Task: estimate the HSE06 result for Hf₂CN₄ (No. 164).
Answer: volume 12.3 Å³/atom

Q: What does r2SCAN give for Ga₂Pt₄Fe (No. 72)?
A: The volume is 15.0 Å³/atom.